DFT results

At the r²SCAN+U level, ScWO4 (space group Cmmm) shows a calculated E_g^dir of 2.27 eV.

According to r2SCAN meta-GGA, a (11-1)-oriented surface of Ag5InSn (space group C2/c) has an electron work function of 4.19 eV.

At the r2SCAN meta-GGA level, Mg2Cu3Zn (space group P6_3/mmc) shows a volume per atom of 14.4 Å3/atom.

According to r²SCAN+rVV10, the (112) surface of MgCdI4 (space group I-4) has an E_surf of 0.24 J/m^2.

At the r²SCAN's bands fitted to HSE06's (with spin-orbit coupling) level, ordered ZnSb0.5As0.5 (space group P2_12_12_1) (temperature: 600, bands: hse06, carriers: electrons, doping: 19) shows a SOC-included HSE06 gap of the input bands of 0.48 eV.

According to r2SCAN meta-GGA, Mg4B6O12Te (space group I-43m) has an E_form of -2.60 eV/atom.

At the r²SCANh level, LaPSe3 (space group P21/m) shows a high-frequency dielectric constant ε_∞ of 8.28, a min ω_opt(Γ) of 40 cm⁻¹ and a maximum zone-center phonon frequency with LO-TO splitting of 388 cm⁻¹.

At the r²SCAN+rVV10 level, RbKTe2 (space group Pbam) shows a shear modulus of elasticity of 11 GPa and an E of 26 GPa.